We ran G₀W₀@r2SCAN on Nb3S2 in Pnma (start: r²SCAN) and found that its hot-electron lifetime at 2 eV (G0W0) is 6.4 fs, its single-shot GW inelastic MFP of excited electrons at 2 eV is 1.7 nm, its hot-hole lifetime at 2 eV (G0W0) is 5.6 fs, its inelastic mean free path (IMFP) of 2 eV holes from G₀W₀ is 1.0 nm and its single-shot GW inelastic MFP of excited electrons at 5 eV is 0.5 nm.
We ran G₀W₀@r2SCAN on AsHgSb in #160 and found that its hot-electron lifetime at 2 eV (G0W0) is 8.3 fs, its single-shot GW inelastic MFP of excited electrons at 2 eV is 6.1 nm, its single-shot GW inelastic MFP of excited electrons at 5 eV is 1.8 nm, its hot-hole lifetime at 2 eV (G0W0) is 12.4 fs and its inelastic mean free path (IMFP) of 2 eV holes from G₀W₀ is 7.8 nm.
When delta-niobium(III) nitride is calculated with G₀W₀@r2SCAN, the hot-electron lifetime at 2 eV (G0W0) is 4.4 fs, the single-shot GW inelastic MFP of excited electrons at 2 eV is 2.2 nm, the single-shot GW inelastic MFP of excited electrons at 5 eV is 0.99 nm, the hot-hole lifetime at 2 eV (G0W0) is 5.3 fs and the inelastic mean free path (IMFP) of 2 eV holes from G₀W₀ is 5.1 nm.
We ran G₀W₀@r2SCAN on Ti$_4$V$_3$ in #166 (start: r²SCAN) and found that its hot-electron lifetime at 2 eV (G0W0) is 4.0 fs, its single-shot GW inelastic MFP of excited electrons at 2 eV is 1.1 nm, its hot-hole lifetime at 2 eV (G0W0) is 2.1 fs, its inelastic mean free path (IMFP) of 2 eV holes from G₀W₀ is 0.6 nm and its single-shot GW inelastic MFP of excited electrons at 5 eV is 0.5 nm.
We ran G₀W₀@r2SCAN on AcPt3 in P63/mmc and found that its hot-electron lifetime at 2 eV (G0W0) is 9.2 fs, its single-shot GW inelastic MFP of excited electrons at 2 eV is 2.4 nm, its single-shot GW inelastic MFP of excited electrons at 5 eV is 0.7 nm, its hot-hole lifetime at 2 eV (G0W0) is 5.8 fs and its inelastic mean free path (IMFP) of 2 eV holes from G₀W₀ is 0.8 nm.
When AlPtSc in #62 is calculated with G₀W₀@r2SCAN, the hot-electron lifetime at 2 eV (G0W0) is 5.2 fs, the single-shot GW inelastic MFP of excited electrons at 2 eV is 0.9 nm, the single-shot GW inelastic MFP of excited electrons at 5 eV is 0.3 nm, the hot-hole lifetime at 2 eV (G0W0) is 4.4 fs and the inelastic mean free path (IMFP) of 2 eV holes from G₀W₀ is 2.3 nm.
When AlS$_4$Y$_5$ in #87 is calculated with G₀W₀@r2SCAN, the hot-electron lifetime at 2 eV (G0W0) is 6.7 fs, the single-shot GW inelastic MFP of excited electrons at 2 eV is 3.4 nm and the single-shot GW inelastic MFP of excited electrons at 5 eV is 0.7 nm.
When NiRh3 in P63/mmc is calculated with G₀W₀@r2SCAN, the hot-electron lifetime at 2 eV (G0W0) is 4.0 fs, the single-shot GW inelastic MFP of excited electrons at 2 eV is 3.94 nm, the single-shot GW inelastic MFP of excited electrons at 5 eV is 2.0 nm, the hot-hole lifetime at 2 eV (G0W0) is 2.9 fs and the inelastic mean free path (IMFP) of 2 eV holes from G₀W₀ is 0.7 nm.
When B2 CuSc in #221 is calculated with G₀W₀@r2SCAN, the hot-electron lifetime at 2 eV (G0W0) is 3.6 fs, the single-shot GW inelastic MFP of excited electrons at 2 eV is 1.3 nm, the single-shot GW inelastic MFP of excited electrons at 5 eV is 0.3 nm, the hot-hole lifetime at 2 eV (G0W0) is 4.2 fs and the inelastic mean free path (IMFP) of 2 eV holes from G₀W₀ is 1.9 nm.
We ran G₀W₀@r2SCAN on Ti3Re in Immm and found that its hot-electron lifetime at 2 eV (G0W0) is 4.88 fs, its single-shot GW inelastic MFP of excited electrons at 2 eV is 1.6 nm, its single-shot GW inelastic MFP of excited electrons at 5 eV is 0.5 nm, its hot-hole lifetime at 2 eV (G0W0) is 4.1 fs and its inelastic mean free path (IMFP) of 2 eV holes from G₀W₀ is 1.0 nm.
When alpha-Ta2C in P-3m1 is calculated with G₀W₀@r2SCAN, the hot-electron lifetime at 2 eV (G0W0) is 12.3 fs, the single-shot GW inelastic MFP of excited electrons at 2 eV is 9.0 nm, the single-shot GW inelastic MFP of excited electrons at 5 eV is 1.1 nm, the hot-hole lifetime at 2 eV (G0W0) is 10.9 fs and the inelastic mean free path (IMFP) of 2 eV holes from G₀W₀ is 3.4 nm.
When Ca$_8$N$_5$ in #12 (start: r²SCAN) is calculated with G₀W₀@r2SCAN, the hot-electron lifetime at 2 eV (G0W0) is 3.0 fs, the single-shot GW inelastic MFP of excited electrons at 2 eV is 0.5 nm, the hot-hole lifetime at 2 eV (G0W0) is 1.6 fs, the inelastic mean free path (IMFP) of 2 eV holes from G₀W₀ is 0.261 nm and the single-shot GW inelastic MFP of excited electrons at 5 eV is 0.3 nm.
We ran G₀W₀@r2SCAN on MoGe2 in Pnma and found that its hot-electron lifetime at 2 eV (G0W0) is 14.2 fs, its single-shot GW inelastic MFP of excited electrons at 2 eV is 4.2 nm, its single-shot GW inelastic MFP of excited electrons at 5 eV is 1.1 nm, its hot-hole lifetime at 2 eV (G0W0) is 13.1 fs and its inelastic mean free path (IMFP) of 2 eV holes from G₀W₀ is 3.0 nm.
When RuTi$_3$ in #71 is calculated with G₀W₀@r2SCAN, the hot-electron lifetime at 2 eV (G0W0) is 4.69 fs, the single-shot GW inelastic MFP of excited electrons at 2 eV is 1.1 nm, the single-shot GW inelastic MFP of excited electrons at 5 eV is 0.6 nm, the hot-hole lifetime at 2 eV (G0W0) is 5.5 fs and the inelastic mean free path (IMFP) of 2 eV holes from G₀W₀ is 1.3 nm.
When 3R-calcium digermanide in #166 is calculated with G₀W₀@r2SCAN, the hot-electron lifetime at 2 eV (G0W0) is 6.6 fs, the single-shot GW inelastic MFP of excited electrons at 2 eV is 3.8 nm, the single-shot GW inelastic MFP of excited electrons at 5 eV is 0.9 nm, the hot-hole lifetime at 2 eV (G0W0) is 8.6 fs and the inelastic mean free path (IMFP) of 2 eV holes from G₀W₀ is 3.8 nm.
We ran G₀W₀@r2SCAN on CdIn$_3$Li$_4$ in #115 and found that its hot-electron lifetime at 2 eV (G0W0) is 20.6 fs, its single-shot GW inelastic MFP of excited electrons at 2 eV is 14.0 nm, its single-shot GW inelastic MFP of excited electrons at 5 eV is 2.6 nm, its hot-hole lifetime at 2 eV (G0W0) is 7.2 fs and its inelastic mean free path (IMFP) of 2 eV holes from G₀W₀ is 5.3 nm.
We ran G₀W₀@r2SCAN on MgNi$_4$Ti$_3$ in #166 and found that its hot-electron lifetime at 2 eV (G0W0) is 3.11 fs, its single-shot GW inelastic MFP of excited electrons at 2 eV is 0.6 nm, its single-shot GW inelastic MFP of excited electrons at 5 eV is 0.7 nm, its hot-hole lifetime at 2 eV (G0W0) is 5.5 fs and its inelastic mean free path (IMFP) of 2 eV holes from G₀W₀ is 0.6 nm.
We ran G₀W₀@r2SCAN on HfNbPt$_6$ in #194 and found that its hot-electron lifetime at 2 eV (G0W0) is 8.1 fs, its single-shot GW inelastic MFP of excited electrons at 2 eV is 1.7 nm, its single-shot GW inelastic MFP of excited electrons at 5 eV is 0.9 nm, its hot-hole lifetime at 2 eV (G0W0) is 11.8 fs and its inelastic mean free path (IMFP) of 2 eV holes from G₀W₀ is 3.5 nm.
We ran G₀W₀@r2SCAN on Mg4ZnIn3 in P4/mmm and found that its hot-electron lifetime at 2 eV (G0W0) is 11.5 fs, its single-shot GW inelastic MFP of excited electrons at 2 eV is 15.8 nm, its single-shot GW inelastic MFP of excited electrons at 5 eV is 3.3 nm, its hot-hole lifetime at 2 eV (G0W0) is 7.7 fs and its inelastic mean free path (IMFP) of 2 eV holes from G₀W₀ is 9.5 nm.
We ran G₀W₀@r2SCAN on Bi$_3$TeY$_4$ in #139 and found that its hot-electron lifetime at 2 eV (G0W0) is 5.9 fs, its single-shot GW inelastic MFP of excited electrons at 2 eV is 2.0 nm, its single-shot GW inelastic MFP of excited electrons at 5 eV is 1.1 nm, its hot-hole lifetime at 2 eV (G0W0) is 14.2 fs and its inelastic mean free path (IMFP) of 2 eV holes from G₀W₀ is 5.3 nm.
When MoAlSi in P3212 is calculated with G₀W₀@r2SCAN, the hot-electron lifetime at 2 eV (G0W0) is 8.4 fs, the single-shot GW inelastic MFP of excited electrons at 2 eV is 2.02 nm, the single-shot GW inelastic MFP of excited electrons at 5 eV is 1.1 nm, the hot-hole lifetime at 2 eV (G0W0) is 5.3 fs and the inelastic mean free path (IMFP) of 2 eV holes from G₀W₀ is 1.0 nm.
We ran G₀W₀@r2SCAN on CoIn$_8$Sc$_2$ in #123 and found that its hot-electron lifetime at 2 eV (G0W0) is 8.6 fs, its single-shot GW inelastic MFP of excited electrons at 2 eV is 2.6 nm, its single-shot GW inelastic MFP of excited electrons at 5 eV is 1.0 nm, its hot-hole lifetime at 2 eV (G0W0) is 4.3 fs and its inelastic mean free path (IMFP) of 2 eV holes from G₀W₀ is 2.1 nm.
When C$_4$Ca$_3$Rh in #12 is calculated with G₀W₀@r2SCAN, the hot-electron lifetime at 2 eV (G0W0) is 3.9 fs, the single-shot GW inelastic MFP of excited electrons at 2 eV is 1.5 nm, the single-shot GW inelastic MFP of excited electrons at 5 eV is 0.4 nm, the hot-hole lifetime at 2 eV (G0W0) is 7.7 fs and the inelastic mean free path (IMFP) of 2 eV holes from G₀W₀ is 1.2 nm.
When RuZr$_4$ in #87 is calculated with G₀W₀@r2SCAN, the hot-electron lifetime at 2 eV (G0W0) is 4.9 fs, the single-shot GW inelastic MFP of excited electrons at 2 eV is 1.28 nm, the single-shot GW inelastic MFP of excited electrons at 5 eV is 0.4 nm, the hot-hole lifetime at 2 eV (G0W0) is 4.6 fs and the inelastic mean free path (IMFP) of 2 eV holes from G₀W₀ is 0.9 nm.
We ran G₀W₀@r2SCAN on AlNi$_4$Si$_3$ in #146 and found that its hot-electron lifetime at 2 eV (G0W0) is 9.0 fs, its single-shot GW inelastic MFP of excited electrons at 2 eV is 6.0 nm, its single-shot GW inelastic MFP of excited electrons at 5 eV is 2.18 nm, its hot-hole lifetime at 2 eV (G0W0) is 11.0 fs and its inelastic mean free path (IMFP) of 2 eV holes from G₀W₀ is 1.3 nm.
We ran G₀W₀@r2SCAN on Hf$_3$Rh in #63 (start: r²SCAN) and found that its hot-electron lifetime at 2 eV (G0W0) is 4.7 fs, its single-shot GW inelastic MFP of excited electrons at 2 eV is 1.3 nm, its hot-hole lifetime at 2 eV (G0W0) is 3.1 fs, its inelastic mean free path (IMFP) of 2 eV holes from G₀W₀ is 1.1 nm and its single-shot GW inelastic MFP of excited electrons at 5 eV is 0.4 nm.
When Sb$_3$Se$_2$Te$_2$ in #12 is calculated with G₀W₀@r2SCAN, the hot-electron lifetime at 2 eV (G0W0) is 6.0 fs, the single-shot GW inelastic MFP of excited electrons at 2 eV is 3.4 nm, the single-shot GW inelastic MFP of excited electrons at 5 eV is 2.35 nm, the hot-hole lifetime at 2 eV (G0W0) is 14.8 fs and the inelastic mean free path (IMFP) of 2 eV holes from G₀W₀ is 7.0 nm.
When As$_2$BaPd$_2$ in #123 is calculated with G₀W₀@r2SCAN, the hot-electron lifetime at 2 eV (G0W0) is 11.1 fs, the single-shot GW inelastic MFP of excited electrons at 2 eV is 7.2 nm, the single-shot GW inelastic MFP of excited electrons at 5 eV is 1.71 nm, the hot-hole lifetime at 2 eV (G0W0) is 6.0 fs and the inelastic mean free path (IMFP) of 2 eV holes from G₀W₀ is 1.2 nm.
When ScIr2Si2 in I4/mmm is calculated with G₀W₀@r2SCAN, the hot-electron lifetime at 2 eV (G0W0) is 6.4 fs, the single-shot GW inelastic MFP of excited electrons at 2 eV is 1.5 nm, the single-shot GW inelastic MFP of excited electrons at 5 eV is 0.9 nm, the hot-hole lifetime at 2 eV (G0W0) is 12.8 fs and the inelastic mean free path (IMFP) of 2 eV holes from G₀W₀ is 5.0 nm.
We ran G₀W₀@r2SCAN on Sc3MgNi4 in R-3m and found that its hot-electron lifetime at 2 eV (G0W0) is 6.7 fs, its single-shot GW inelastic MFP of excited electrons at 2 eV is 1.3 nm, its single-shot GW inelastic MFP of excited electrons at 5 eV is 0.5 nm, its hot-hole lifetime at 2 eV (G0W0) is 4.9 fs and its inelastic mean free path (IMFP) of 2 eV holes from G₀W₀ is 0.5 nm.
We ran G₀W₀@r2SCAN on CsNb$_2$S$_4$ in #58 and found that its hot-electron lifetime at 2 eV (G0W0) is 9.0 fs, its single-shot GW inelastic MFP of excited electrons at 2 eV is 1.5 nm, its single-shot GW inelastic MFP of excited electrons at 5 eV is 1.0 nm, its hot-hole lifetime at 2 eV (G0W0) is 6.3 fs and its inelastic mean free path (IMFP) of 2 eV holes from G₀W₀ is 1.4 nm.
When GeInPd$_4$ in #62 is calculated with G₀W₀@r2SCAN, the hot-electron lifetime at 2 eV (G0W0) is 14.5 fs, the single-shot GW inelastic MFP of excited electrons at 2 eV is 7.7 nm, the single-shot GW inelastic MFP of excited electrons at 5 eV is 2.13 nm, the hot-hole lifetime at 2 eV (G0W0) is 10.6 fs and the inelastic mean free path (IMFP) of 2 eV holes from G₀W₀ is 0.9 nm.